{"formula": "Sc6InN7", "sg": "R-3m", "xc": "PBE", "mean atomic volume [Å³ per atom]": 11.7}
{"formula": "TaNb3N4", "sg": "R-3m", "case": "at 8 GPa", "xc": "PBE", "lattice constant a [Å]": 3.105, "cell length c [Å]": 30.29, "density [g/cm³]": 10.16, "average nearest-neighbor distance [Å]": 2.184, "shortest N–neighbor distance in the first coordination shell [Å]": 2.174, "distance from N to its farthest first-shell neighbor [Å]": 2.215}